Within DFT (PBEsol), PtGaAgZn (P4mm) is found to have an electronic density of states near the Fermi level (within about 0.2 eV) of 0.328 states/eV per atom, a C11 of 173.7 GPa, a C12 of 69.31 GPa, a C13 of 101.3 GPa, a C33 of 128.9 GPa and a C44 of -9.10 GPa.
Within DFT (PBEsol), ErCoCu (Imma) is found to have an electronic density of states near the Fermi level (within about 0.2 eV) of 2.329 states/eV per atom, a spin polarization P close to the Fermi level of -83.63 % and a maximum spin magnetic moment on a single atom of 2.461 μB.
Mn3Co4Pb (I4/mmm) was studied in r2SCAN meta-GGA, where its electronic density of states near the Fermi level (within about 0.2 eV) equals 0.919 states/eV per atom, its spin polarization P close to the Fermi level equals 25.02 % and its maximum spin magnetic moment on a single atom equals 3.600 μB.
AgCu2AuSn2 (I4mm) was studied in r2SCAN meta-GGA, where its electronic density of states near the Fermi level (within about 0.2 eV) equals 0.295 states/eV per atom.
Y3Sc3AuSi2 (P-62m) was studied in HSE12, where its electronic density of states near the Fermi level (within about 0.2 eV) equals 0.939 states/eV per atom.
Within MGGAC, MoAs2 (molybdenum diarsenide) (C2/m) (+4.5% axial strain along [001] at fixed cross-section) is found to have an electronic density of states near the Fermi level (within about 0.2 eV) of 0.264 states/eV per atom.
Ni2Sn3 (P-3m1) (on the lattice of Ni2In3) was studied in r2SCAN+rVV10, where its electronic density of states near the Fermi level (within about 0.2 eV) equals 0.464 states/eV per atom.
Within MS2, Ti2WIn (P4/mmm) (+3% axial strain along [110] at fixed cross-section) is found to have an electronic density of states near the Fermi level (within about 0.2 eV) of 0.620 states/eV per atom and a mean Fermi velocity ⟨vF⟩ of 3.455 10⁵ m/s.
Mo4Rh (R-3m) was studied in optB86b-vdW, where its electronic density of states near the Fermi level (within about 0.2 eV) equals 1.072 states/eV per atom.
NbWMoC3 (Cm) was studied in HSE06 hybrid DFT, where its electronic density of states near the Fermi level (within about 0.2 eV) equals 0.413 states/eV per atom.
NbPd2 (Immm) was studied in DFT (PBEsol), where its electronic density of states near the Fermi level (within about 0.2 eV) equals 0.612 states/eV per atom, its mean Fermi velocity ⟨vF⟩ equals 5.560 10⁵ m/s, its G_VRH equals 88.53 GPa, its VRH Young's modulus equals 234.5 GPa, its Voigt-Reuss-Hill Poisson ratio ν_VRH equals 0.325 and its longitudinal sound velocity vl (polycrystalline) equals 5.538 km/s.
Mo2IrCuAl2 (F222) was studied in HSE06 hybrid DFT, where its electronic density of states near the Fermi level (within about 0.2 eV) equals 0.294 states/eV per atom.
Within r2SCAN meta-GGA, HRhTe2 (Pmn21) is found to have an electronic density of states near the Fermi level (within about 0.2 eV) of 0.244 states/eV per atom.
Within r2SCAN+rVV10, 2H-NbS2 (P63/mmc) (+2.4% biaxial strain in the (0001) plane, other dimensions held) is found to have an electronic density of states near the Fermi level (within about 0.2 eV) of 1.000 states/eV per atom, a strain energy per atom of 17.25 meV atom⁻¹ and an average in-plane normal stress (+ tensile, − compressive) of 5.534 GPa.
Within DFT (PBEsol), Ti3Ni3GeSi2 (P-62m) is found to have an electronic density of states near the Fermi level (within about 0.2 eV) of 0.627 states/eV per atom, a G_VRH of 96.52 GPa, a VRH Young's modulus of 246.1 GPa, a C11 of 287.2 GPa, a C12 of 120.9 GPa and a C13 of 135.2 GPa.
Within DFT (PBEsol), W2Mo (Fmmm) is found to have an electronic density of states near the Fermi level (within about 0.2 eV) of 0.513 states/eV per atom, a mean Fermi velocity ⟨vF⟩ of 7.635 10⁵ m/s, a Drude ħω_p (rms average over x, y and z) of 7.847 eV and a product of resistivity and electron mean free path, averaged over directions of 7.405 10⁻¹⁶ Ω m².
Ca2Zn2GeSn (P-6m2) was studied in AM05+SOC, where its electronic density of states near the Fermi level (within about 0.2 eV) equals 0.202 states/eV per atom.
ZnZrTa (Cmme) (same cell size and shape as MgZrTa) was studied in HSE12, where its electronic density of states near the Fermi level (within about 0.2 eV) equals 0.806 states/eV per atom.
Ta5Mo3 (Pmm2) was studied in r2SCAN+SOC, where its electronic density of states near the Fermi level (within about 0.2 eV) equals 0.834 states/eV per atom.
Within r2SCAN meta-GGA, Mg3Hf2 (R-3m) is found to have an electronic density of states near the Fermi level (within about 0.2 eV) of 0.497 states/eV per atom.
NbHfC (P3m1) was studied in DFT (PBEsol), where its electronic density of states near the Fermi level (within about 0.2 eV) equals 0.962 states/eV per atom, its mean Fermi velocity ⟨vF⟩ equals 2.889 10⁵ m/s, its Drude ħω_p (rms average over x, y and z) equals 4.391 eV, its in-plane Drude plasma frequency equals 4.525 eV, its c-axis Drude plasma frequency equals 4.110 eV and its product of resistivity and electron mean free path, averaged over directions equals 8.472 10⁻¹⁶ Ω m².
Within DFT (PBEsol), ordered Ta0.5Nb0.5Pd (P4mm) (same cell size and shape as TaVPd2) is found to have an electronic density of states near the Fermi level (within about 0.2 eV) of 0.655 states/eV per atom and a mean Fermi velocity ⟨vF⟩ of 4.112 10⁵ m/s.
Within HSE06 hybrid DFT, Sn2Cd2Se3Te (Pm) is found to have an electronic density of states near the Fermi level (within about 0.2 eV) of 0.064 states/eV per atom.
Within r2SCAN meta-GGA, BaAuAgGe2 (I-4m2) is found to have an electronic density of states near the Fermi level (within about 0.2 eV) of 0.349 states/eV per atom, a Drude ħω_p (rms average over x, y and z) of 5.246 eV, an in-plane Drude plasma frequency of 4.686 eV, a c-axis Drude plasma frequency of 6.218 eV, a product of resistivity and electron mean free path, averaged over directions of 15.29 10⁻¹⁶ Ω m² and a resistivity–mean free path product in the basal plane of 18.07 10⁻¹⁶ Ω m².
Within DFT-LDA, MgPt2In (I4/mmm) is found to have an electronic density of states near the Fermi level (within about 0.2 eV) of 0.260 states/eV per atom and a mean Fermi velocity ⟨vF⟩ of 9.611 10⁵ m/s.
SnTe (tin telluride) (Pnma) (pressurized to 3 GPa) was studied in r2SCAN+SOC, where its electronic density of states near the Fermi level (within about 0.2 eV) equals 0.044 states/eV per atom.
ZnScSe2 (R-3m) (same cell size and shape as MgScSe2) was studied in DFT-LDA, where its electronic density of states near the Fermi level (within about 0.2 eV) equals 0.578 states/eV per atom and its mean Fermi velocity ⟨vF⟩ equals 3.092 10⁵ m/s.
Within r2SCAN meta-GGA, CaCuRuSi2 (I-4m2) is found to have an electronic density of states near the Fermi level (within about 0.2 eV) of 0.521 states/eV per atom.
La4Pd2Zn2BC (I4/mmm) was studied in DFT (PBEsol), where its electronic density of states near the Fermi level (within about 0.2 eV) equals 0.667 states/eV per atom.
EuAg2Si2 (I4/mmm) was studied in HSE06 hybrid DFT, where its electronic density of states near the Fermi level (within about 0.2 eV) equals 0.266 states/eV per atom, its spin polarization P close to the Fermi level equals 4.51 % and its maximum spin magnetic moment on a single atom equals 6.931 μB.
Ni2C (I4/mcm) (pressurized to 8 GPa) was studied in DFT-LDA, where its electronic density of states near the Fermi level (within about 0.2 eV) equals 0.345 states/eV per atom.
Within DFT (PBEsol), MnCo2Ge (Fm-3m) (-1.5% biaxial strain in the (001) plane) is found to have an electronic density of states near the Fermi level (within about 0.2 eV) of 0.318 states/eV per atom, a mean Fermi velocity ⟨vF⟩ of 5.051 10⁵ m/s, a spin polarization P close to the Fermi level of 94.68 %, a maximum spin magnetic moment on a single atom of 2.970 μB, a strain energy per atom of 4.442 meV atom⁻¹ and an average in-plane normal stress (+ tensile, − compressive) of -4.169 GPa. As measured, unstrained MnCo2Ge (Fm-3m) has an ordered moment of 3.61 μB (for Mn, spin moment, neutron scattering).